Task: estimate the r2SCAN on r2SCAN+rVV10 geometries result for a C atom (in C3H9O3Si; bonded to 3 H and O) of the adsorbed product of the step O-SiMe3* + O3 → O-SiMe2(OOOMe)* (earlier: SiMe3(NMe2) binds at O-H and loses NMe2 as HNMe2) on α-cristobalite SiO2(101) with 4.9 single silanols per nm² (coverage 0.61 per nm²) (remark: the product may have lower forms).
Answer: ground-state partial charge on C from Bader analysis 0.42 e, final-state Bader charge of C, including the core-hole charge -0.61 e and gain in QTAIM electron population of the adsorbate due to the core hole (exaggerates the charge transfer) 0.06